Within isotropic Eliashberg theory in r2SCAN, SrCa3Al3Si5 in P3m1 is found to have a superconducting transition temperature from isotropic Eliashberg theory of 7.2 K.